{"formula": "hydrogenated amorphous silicon (a-Si:H) containing 10% hydrogen (H12Si108 supercell)", "case": "reaction Si-Si + NH3 → Si-NH2 + H-Si of one molecule with one Si-Si bond, at one reaction site screened for a low transition-state energy, with a 2.49 Å bond, first shell of attacked Si: 4 Si, of leaving Si: 4 Si at 82°, 111° and 132° from that bond", "xc": "transition-state theory on r2SCAN+rVV10", "remark": "not checked against measurements; a learned potential made the glass; some cells of the glass have a lower form; the highest of 2 saddles; no tunnelling or back reaction", "lg r at 400 °C (reaction frequency r per bond in s⁻¹, gas uptake equilibrated at 1 bar)": 1.6, "lg r at 900 °C (reaction frequency r per bond in s⁻¹, gas uptake equilibrated at 1 bar)": 3.3}
{"formula": "non-crystalline LaAlO3", "case": "reaction La-O + NH3 → La-NH2 + H-O of one molecule with one La-O bond, at one 2.37 Å bond picked for a low product, with the attacked La bonded to 6 O, and the leaving O to 4 La at angles of 96°, 115° and 138° to the bond", "xc": "transition-state theory on r2SCAN+rVV10", "remark": "not checked against measurements; a learned potential made the glass; other bonds change too; the search is unsure in glasses with a metal; the attacked bond doesn't fully break; no tunnelling or back reaction", "lg r at 400 °C (reaction frequency r per bond in s⁻¹, gas uptake equilibrated at 1 bar)": -2.3, "lg r at 900 °C (reaction frequency r per bond in s⁻¹, gas uptake equilibrated at 1 bar)": 0.6}
{"formula": "non-crystalline TiSi2O6", "case": "reaction Ti-O + H2O → Ti-OH + H-O of one molecule with one Ti-O bond, at a 1.79 Å scissile bond chosen as representative, where the attacked titanium has 4 O ligands and the leaving oxygen binds 1 Si and 1 Ti at 165° to the bond", "xc": "transition-state theory on r2SCAN+rVV10", "remark": "not checked against measurements; a learned potential made the glass; other bonds change too; may be several orders of magnitude too high; the search is unsure in glasses with a metal; the attacked bond doesn't fully break; counted from a lower form of the glass; no tunnelling or back reaction", "lg r at 25 °C (reaction frequency r per bond in s⁻¹, gas uptake equilibrated at 1 bar)": -8.3}
{"formula": "non-crystalline MgSiO3", "case": "reaction Mg-O + HF → Mg-F + H-O of one molecule with one Mg-O bond, at one 3.05 Å bond picked as typical, with the attacked Mg bonded to 5 O, and the leaving O to 2 Si at angles of 77° and 149° to the bond", "xc": "transition-state theory on r2SCAN+rVV10", "remark": "not checked against measurements; a learned potential made the glass; other bonds change too; the search is unsure in glasses with a metal; the attacked bond doesn't fully break; counted from a lower form of the glass; no tunnelling or back reaction", "lg r at 400 °C (reaction frequency r per bond in s⁻¹, gas uptake equilibrated at 1 bar)": 2.0, "lg r at 900 °C (reaction frequency r per bond in s⁻¹, gas uptake equilibrated at 1 bar)": 3.5}
{"formula": "non-crystalline CaMgSi2O6", "case": "reaction Mg-O + H2O → Mg-OH + H-O of one molecule with one Mg-O bond, at one 2.01 Å bond picked as typical, with the attacked Mg bonded to 6 O, and the leaving O to 1 Si, 2 Mg and 1 Ca at angles of 100°, 110° and 126° to the bond", "xc": "transition-state theory on r2SCAN+rVV10", "remark": "not checked against measurements; a learned potential made the glass; other bonds change too; may be several orders of magnitude too high; the search is unsure in glasses with a metal; the attacked bond doesn't fully break; no tunnelling or back reaction", "lg r at 25 °C (reaction frequency r per bond in s⁻¹, gas uptake equilibrated at 1 bar)": -13.8}
{"formula": "non-crystalline Al2O3", "case": "reaction Al-O + CH3OH → Al-OCH3 + H-O of one molecule with one Al-O bond, one representative scissile bond (1.91 Å), attacked Al centre bound to 5 O, leaving-group O bound to 4 Al at 91°, 92° and 156° to the scissile bond", "xc": "transition-state theory on r2SCAN+rVV10", "remark": "not checked against measurements; a learned potential made the glass; other bonds change too; may be several orders of magnitude too high; the search is unsure in glasses with a metal; the attacked bond doesn't fully break; includes a lasting rearrangement of the glass; no tunnelling or back reaction", "lg r at 25 °C (reaction frequency r per bond in s⁻¹, gas uptake equilibrated at 1 bar)": -69.3}
{"formula": "non-crystalline Si2N2O", "case": "reaction Si-O + NH3 → Si-NH2 + H-O of one molecule with one Si-O bond, one typical bond, r = 1.61 Å, θ(Si–O–Si) = 163°, nearest neighbors of attacked Si: 1 O and 3 N, of leaving O: 2 Si", "xc": "transition-state theory on r2SCAN+rVV10", "remark": "not checked against measurements; a learned potential made the glass; other bonds change too; may be several orders of magnitude too high; the highest of 2 saddles; a higher saddle may lie on the way; no tunnelling or back reaction", "lg r at 25 °C (reaction frequency r per bond in s⁻¹, gas uptake equilibrated at 1 bar)": -46.4}
{"formula": "non-crystalline InGaZnO4", "case": "reaction Zn-O + H2O → Zn-OH + H-O of one molecule with one Zn-O bond, single representative site, r(Zn–O) = 1.89 Å, 4 O on the attacked Zn, 2 Ga + 1 Zn on the leaving O, angles to the bond 114°/128°", "xc": "transition-state theory on r2SCAN+rVV10", "remark": "not checked against measurements; a learned potential made the glass; other bonds change too; may be several orders of magnitude too high; the search is unsure in glasses with a metal; the attacked bond doesn't fully break; no tunnelling or back reaction", "lg r at 25 °C (reaction frequency r per bond in s⁻¹, gas uptake equilibrated at 1 bar)": -14.9}